formula & space group & case & theory & remark & result \\
\hline
amorphous InGaZnO_x (In/Ga/Zn molar ratio 4/1/1) & - & In atom (bonded to 6 O; 3.36 Å from the defect) at interstitial H (charge -1; as H on metal; nearest metals Zn at 1.8 Å, In at 1.8 Å, In at 2.8 Å, Ga at 2.9 Å and In at 3.0 Å) & LAK on r2SCAN geometries & such values missed their lab check, which had only other elements; a learned potential made the glass; usually not the lowest form at this charge & quadrupole coupling C_Q of ¹¹⁵In 70 MHz \\
Ta(NtBu)(NEt2)3 adsorbed on Ge(100)-(2×1), with one Cl on each dimer atom & - & molecular adsorption, coverage 0.39 nm⁻² & r2SCAN+rVV10 & the gap nearly closes, so it's sensitive to the cell and method & shortest nonbonded distance from adsorbate N to surface Cl 2.95 Å; largest change in Ta-N bond length on adsorption 0.039 Å \\
gaseous TaCl5(PH3) & - & name: pentachloro(phosphine)tantalum & binary-encounter-Bethe (BEB) theory on Hartree-Fock orbitals with an ωB97M-V threshold & not checked against measurements; Hartree-Fock's electronic state may differ from DFT's & total electron-impact ionization cross section at 12 eV 0.235 Å²; total electron-impact ionization cross section at 15 eV 2.32 Å²; total electron-impact ionization cross section at 20 eV 8.07 Å²; total electron-impact ionization cross section at 30 eV 15.7 Å²; total electron-impact ionization cross section at 50 eV 21.8 Å²; total electron-impact ionization cross section at 70 eV 22.9 Å² \\
rhenium (Re) & P63/mmc & Ti on a lattice site & PBEsol on r2SCAN geometries & not checked against measurements & solution energy (against bulk Ti) 0.27 eV \\
wurtzite Al0.75Sc0.25N with B on 8.33% of the cation sites & - & (0001) film at +1% biaxial strain, one quasi-random Al32Sc12B4N48 cell, uniform polarization reversal through the layered hexagonal structure & r2SCAN+rVV10 & not checked against measurements & switching barrier 171.3 meV per formula unit; energy of the reversed state relative to the start, with the dopants left in place 11.4 meV per formula unit \\
CH4(ads) → CH3(ads) + H(ads) on Ir(111) with a preadsorbed CH3 density of 7.8 nm⁻² & - & cell cross-section 1.03 nm^2 & harmonic transition-state theory on RPBE//rev-vdW-DF2 & the barrier may be too high, as the path starts above the reactants' lowest state & log10 of the forward rate constant in s⁻¹ (200 °C) -18.4; log10 of the forward rate constant in s⁻¹ (300 °C) -13.6; log10 of the forward rate constant in s⁻¹ (400 °C) -10.2; log10 of the backward rate constant in s⁻¹ (300 °C, per site at unit coverages) 8.6; log10 of the reaction probability per collision from the gas (300 °C, if the layer doesn't block it) -26.6 \\
indium-doped wurtzite GaN (33.3% of cation sites) & - & (0001) layer biaxially strained by +2%, one quasi-random Ga32In16N48 structure, one polar domain & DFT-r2SCAN & not checked against measurements & piezoelectric constant e33 1.20 C/m²; piezoelectric constant e31 -0.29 C/m²; piezoelectric constant e15 -0.23 C/m²; piezoelectric constant e31,f of a clamped film -0.66 C/m² \\
H-covered AlN(0001) surface & - & reaction NH3(g) + H* → NH2* + H2(g) (exchange with a surface group; the molecule's H atom bonds to the surface group's H atom, and the rest of the molecule stays on the surface) at a surface Al atom, three out of four top-layer atoms carry H, 1.00 nm² simulation cell & r2SCAN+rVV10 & - & H-H distance at the transition state (a bond that the reaction forms) 0.77 Å; N-H distance at the transition state (a bond that the reaction breaks) 2.19 Å; Al-H distance at the transition state (a bond that the reaction breaks) 2.03 Å; lower bound on the transition state's imaginary frequency 135 cm-1 \\
the gas-phase dissociative ionization e⁻ + Ga(PH3) → Ga + PH3⁺ + 2 e⁻ & - & - & ωB97M-V//ωB97X-D3(BJ) & not checked against measurements & thermochemical threshold energy at 0 K 9.98 eV \\
amorphous InGaZnO4 & - & O atom (bonded to 1 Ga and 2 Zn; 3.22 Å from the defect) at interstitial H (charge +1; as a hydroxyl; nearest metals Zn at 2.4 Å, Ga at 2.5 Å, In at 2.8 Å, In at 2.9 Å and Zn at 2.9 Å) & DFT-r2SCAN & such values missed their lab check; a learned potential made the glass; includes a lasting rearrangement of the glass & quadrupole coupling C_Q of ¹⁷O 6.39 MHz; field-gradient asymmetry η 0.48 \\
Si(OH)F2–OSi(OH)3 + H2O (aqueous Si–O cleavage assisted by H3PO4, SiO2 cluster model) & - & 3 additional explicit water molecules, 1 M etchant, associative mechanism & ωB97M-V/SMD//B3LYP-D4 & this method missed its lab check & gas-phase electronic part of the Gibbs energy barrier at 25 °C -66.0 kJ/mol; continuum solvation part of the Gibbs energy barrier at 25 °C 42.6 kJ/mol; zero-point part of the Gibbs energy barrier at 25 °C 14.9 kJ/mol; thermal enthalpy part of the Gibbs energy barrier at 25 °C -6.9 kJ/mol; entropic (-TΔS) part of the Gibbs energy barrier at 25 °C 72.1 kJ/mol \\
the reaction Ru(CH2CHCHCH2)(CO)* → Ru(CH2CHCHCH2)* + CO* on Ru(0001) & - & - & rev-vdW-DF2 & this method puts whole depositions too far uphill & reaction energy (each species adsorbed separately) 0.15 eV \\
amorphous SiO2 with 4.1 OH per nm² & - & reaction O-H* + Hf(NO3)4 → O-Hf(NO3)3* + HNO3 at a full inhibitor layer of bis(dimethylamino)dimethylsilane (bound by SiMe2(NMe2)2 + H* → SiC4H12N* + C2H7N; 2.1 per nm²), 1.45 nm² cell & rev-vdW-DF2//r2SCAN+rVV10 & not checked against measurements; from a constrained structure, not a true saddle; one patch of a glass that a learned potential made; the slab has a lower form & transition-state energy (relative to the separated reactants) 0.53 eV; activation barrier (from the adsorbed state) 0.98 eV; shift of the transition-state energy by the inhibitor (inhibited less uninhibited surface, each at its best site) 0.78 eV \\
Cl at the Σ9 (114)[1-10] symmetric tilt grain boundary in fcc Rh & - & substituting for Rh 1.9 Å from the boundary plane, one solute atom per 1.23 nm² & DFT-r2SCAN & this method missed its lab check & segregation energy from a substitutional site in bulk Rh (negative if bound) -0.73 eV \\
wurtzite InN, 180° domain wall, (31-40) wall plane & - & stepped IDB* (a kink each 3½ cells), propagating through movement of those kinks, under +4% c-plane biaxial strain & LDA on r2SCAN+rVV10 geometries & not checked against measurements; one structure has almost no gap & wall energy 191 mJ/m²; barrier for the whole wall to move one step 62.0 mJ/m² \\
a-Ga-Zn-O (cation ratio Ga:Zn = 2:1) & - & O atom (bonded to 2 Ga and 1 Zn; 3.79 Å from the defect) at an O vacancy holding one H (charge -1; as H on metal; the missing O was bonded to 2 Ga and 1 Zn; nearest metals Ga at 1.4 Å, Zn at 1.5 Å, Ga at 2.1 Å, Zn at 3.1 Å and Ga at 3.3 Å) & DFT-r2SCAN & such values missed their lab check; a learned potential made the glass; metals trap two of the electrons, and in HSE06 such forms are almost never as stable as charge +1 & quadrupole coupling C_Q of ¹⁷O 3.27 MHz; field-gradient asymmetry η 0.74 \\
TiN(100) (clean surface) & - & reaction RuCp2 → C10H9Ru* + H* (by C-H scission, with the H going to the surface's N; RuCp2 = bis(cyclopentadienyl)ruthenium) at a full inhibitor layer of acetic acid (bound by AcOH → C2H3O2* + ½ H2; 5.6 per nm²), simulation cell cross-section 1.78 nm² & r2SCAN+rVV10 & not checked against measurements; a product has no bond to the surface, and might desorb & reaction energy (from the separated reactants to the adsorbed products) 2.47 eV \\
pseudomorphic Au overlayer on Al(110) & - & 2 ML film & r2SCAN+rVV10 & - & work function 4.62 eV; shortest distance from the first layer to substrate Al 2.67 Å; magnitude of the top layer's Hirshfeld spin moment per atom 0.00 μB; top layer's d-band centre relative to the Fermi level -4.00 eV \\
an isolated pair of neutral Ni and W atoms & - & lowest electronic state found, relative to the separate atoms & scalar-relativistic MP2 & not checked against measurements; less sure, as one determinant describes the pair poorly & interaction energy (0.7 Å apart) 714.6 eV; interaction energy (0.9 Å apart) 227.0 eV \\
AlCl3 adsorbed on Al/Ni-terminated NiAl(110) precovered with 7.5 Cl per nm² & - & 0.94 nm² cell & r2SCAN+rVV10//rev-vdW-DF2 & the same calculation in rev-vdW-DF2 missed its lab check on clean surfaces; the layer rearranges into a higher form than its reference, and a lower one may exist; an adsorbed state may be short-lived & adsorption energy (negative if bound) -0.63 eV; change in adsorption energy from the clean surface (positive if weaker) 1.20 eV \\
gaseous CuCl(thf) & - & name: chloro(tetrahydrofuran)copper & ωB97M-V//ωB97X-D3(BJ) & not checked against measurements; the double hybrid and the other functionals disagree & vertical ionization energy 8.70 eV; adiabatic ionization energy 8.47 eV \\
gas-phase reaction CH3CH(CH3)CH3 → CH3C(CH3)CH3 + H & - & - & rev-vdW-DF2//PBE0-D3(BJ) & not checked against measurements & reaction enthalpy at 298 K 391.9 kJ/mol \\
Mo5Si3 & I4/mcm & Mo-Si divacancy & RPBE & not checked against measurements & binding energy (positive if they attract) (Si vacancy and Mo vacancy) 0.00 eV \\
aqueous cleavage of the In-O bond of In(OH)2(H2O)-OZn(OH)(H2O)2 (a cluster model of an oxide of In, Ga, Zn or Sn, such as IGZO or ITO) by acid hydrolysis with H3O⁺ & - & 3 additional explicit water molecules, 1 M etchant, hydrolysis & ωB97M-V/SMD//B3LYP-D4 & this method missed its lab check; includes the metal's uptake of water; the metal may hold too few waters; forms with a further bridge, which can be much lower, were left out & electronic energy of the reactant complex relative to the separated reactants -123.6 kJ/mol; electronic energy of the transition state relative to the separated reactants (In-O breaks) -81.5 kJ/mol; electronic energy of the product complex relative to the separated reactants -102.1 kJ/mol \\
a Ga dangling bond (backed by three N) near the interface of SiO2 on the polar faces of GaN & - & 0.7 Å into the GaN from interface 1, the Ga face, (0001), of GaN against SiO2, total charge 0, reaction: among the atoms of Ga• + HF, a step that breaks N-Ga, Ga-F and O-H and forms Ga-H, Ga-F and Ga-O & r2SCAN+rVV10 & one path at one site in one model; not checked against measurements & energy of the initial state relative to the neutral dangling bond alone and HF in the gas -1.50 eV; energy of the final state relative to the neutral dangling bond alone and HF in the gas -0.31 eV; reaction energy from separated reactants to separated products 0.50 eV \\
neutral Na atom interacting with a neutral Sr atom in vacuum & - & lowest of the calculated electronic states & scalar-relativistic r2SCAN & - & highest occupied orbital energy (3 Å apart) -2.74 eV; highest occupied orbital energy (3.25 Å apart) -2.77 eV; highest occupied orbital energy (3.5 Å apart) -2.81 eV \\
hydroxylated α-Al2O3(0001), with 15.3 bridging OH per nm² & - & ordered monolayer of the aminosilane C8H21NSi (O-H* + R-SiMe2(NMe2) → O-SiMe2R* + HNMe2, R = butyl), 3.41 molecules per nm², 2 per cell & BEEF-vdW on rev-vdW-DF2 geometries & not checked against measurements & reaction energy per molecule (from the uncoated surface and the gas, negative if favourable) 0.82 eV \\
fragmentation of the cyclic adsorbate C(CH2CH3)(SiH3)CHCHCHCH into ethyl-Cp and SiH3 adspecies on the nickel/silicon-terminated (111) facet of NiSi & - & - & harmonic transition-state theory on RPBE//rev-vdW-DF2 & a much lower path may exist; only an estimate, as no saddle converged & log10 of the forward rate constant in s⁻¹ (200 °C) 7.0; log10 of the forward rate constant in s⁻¹ (300 °C) 8.5; log10 of the forward rate constant in s⁻¹ (400 °C) 9.6; log10 of the backward rate constant in s⁻¹ (300 °C, per site at unit coverages) -4.1; log10 of the reaction probability per collision from the gas (300 °C) -10.2 \\
a-In-Zn-O (cation ratio In:Zn = 1:1) & - & O atom (bonded to 3 In and 1 Zn; 3.58 Å from the defect) at interstitial H (charge +1; as a hydroxyl; nearest metals Zn at 2.5 Å, Zn at 2.6 Å, Zn at 2.6 Å, Zn at 2.7 Å and Zn at 2.7 Å) & LAK on r2SCAN geometries & such values missed their lab check; a learned potential made the glass; the structure isn't a minimum in HSE06; includes a lasting rearrangement of the glass & quadrupole coupling C_Q of ¹⁷O 1.57 MHz \\
vanadium disilicide (VSi2) & P6222 & free-standing [2-1-10] nanowire (d = 0.79 nm), 18 atoms per unit cell, composition V6Si12 & RPBE on rescaled r2SCAN geometries & this method missed its lab check on elements' work functions; partly reconstructed from the ideal cut & work function 4.52 eV \\
the gas-phase reaction HfI4 + Si(OH)2(OSiH3)2 → Hf(OSi(OH)(OSiH3)2)I3 + HI & - & second reactant: a molecular model of a geminal silanol; surface modeled: silica & ωB97X-D3(BJ) & - & Hf-I distance (reacting bond in the first reactant) 2.64 Å; Hf-I Mayer bond order (reacting bond in the first reactant) 1.26; Hirshfeld charge on the Hf in the first reactant 0.39 e; H-O distance (reacting bond in the second reactant) 0.96 Å; H-O Mayer bond order (reacting bond in the second reactant) 0.93 \\
adsorbed nickel cluster of 5 atoms on clean monoclinic HfO2(-111) & - & lowest-lying isomer found, unreacted with the support & DFT-PBEsol & the same calculation in r2SCAN+rVV10 missed its lab check & energy per atom relative to the bulk metal 1.55 eV; binding energy per atom against free atoms (positive if bound) 3.91 eV; energy to split into adsorbed clusters of 3 and 2 atoms 2.48 eV \\